First-principles data

compound; space group; method; result
La₆WO₁₂ (lanthanum tungsten oxide); R3̄; r2SCAN; "rms displacement along one axis at 0 K (La) 0.033 Å; rms displacement along one axis at 0 K (W) 0.027 Å; rms displacement along one axis at 0 K (O) 0.059 Å"
CsErZnSe3; Cmcm; r2SCAN+rVV10; "rms displacement along one axis at 0 K (Cs) 0.049 Å; rms displacement along one axis at 0 K (Er) 0.036 Å; rms displacement along one axis at 0 K (Zn) 0.048 Å; rms displacement along one axis at 0 K (Se) 0.043 Å"
CaAu intermetallic; Cmcm; r2SCAN; "rms displacement along one axis at 0 K (Ca) 0.055 Å; rms displacement along one axis at 0 K (Au) 0.038 Å"
CsTmCoS₃ (cesium thulium cobalt sulfide); Cmcm; r2SCAN+rVV10; "rms displacement along one axis at 0 K (Cs) 0.048 Å; rms displacement along one axis at 0 K (Tm) 0.035 Å; rms displacement along one axis at 0 K (Co) 0.047 Å; rms displacement along one axis at 0 K (S) 0.052 Å"
HfAuAl intermetallic; F4̄3m; r2SCAN; "rms displacement along one axis at 0 K (Hf) 0.029 Å; rms displacement along one axis at 0 K (Au) 0.029 Å; rms displacement along one axis at 0 K (Al) 0.050 Å"
MgHfO₃ (magnesium hafnium oxide); R3c; r2SCAN; "rms displacement along one axis at 0 K (Mg) 0.049 Å; rms displacement along one axis at 0 K (Hf) 0.027 Å; rms displacement along one axis at 0 K (O) 0.052 Å"
ZnInCrSe₄ (zinc indium chromium selenide); Imma; r2SCAN; "rms displacement along one axis at 0 K (Zn) 0.048 Å; rms displacement along one axis at 0 K (In) 0.041 Å; rms displacement along one axis at 0 K (Cr) 0.043 Å; rms displacement along one axis at 0 K (Se) 0.041 Å"
AgAsS; Pnma; r2SCAN; "rms displacement along one axis at 0 K (Ag) 0.055 Å; rms displacement along one axis at 0 K (As) 0.046 Å; rms displacement along one axis at 0 K (S) 0.057 Å"